Computed values

Hf₂SeTe₇W₂ (P3m1) by DFT-PBEsol => near-Fermi-level density of states (DOS, window half-width ≈ 0.4 eV) 0.380 states/eV per atom